Crystal & Symmetry & Method & Shortest bond length from Rb to its first coordination sphere [Å] & Distance from rubidium to the furthest atom in its first coordination sphere [Å] \\
\hline
RbLiCuAs & P21/m & hybrid DFT (HSE06) & 3.431 & 4.298 \\